- AgSbF6 in Ia-3, interstitial Ag, in the growth that favours it most: r2SCAN with HSE06 band edges formation energy with Fermi level in mid gap 0.32 eV
- ordered InAs$_{0.5}$P$_{0.5}$ in P$\bar{4}$m2, $\mathrm{Cr_{In}}$, in the growth limit that most favours this defect: r2SCAN+rVV10 with HSE06 band edges formation energy with Fermi level in mid gap 1.54 eV
- Sr$_{2}$GaAlSe$_{5}$ in Cmc2$_{1}$, $\mathrm{F_{Se}}$, 4a site (0, 0.28, 0.02), most favorable growth conditions for the defect: r2SCAN+rVV10 with HSE06 band edges formation energy with Fermi level in mid gap 0.76 eV
- Sr3ScP3 in P21/c, interstitial Sr, in the growth that favours it most: r2SCAN+rVV10 with HSE06 band edges (remark: further charges may be stable) formation energy with Fermi level in mid gap 0.00 eV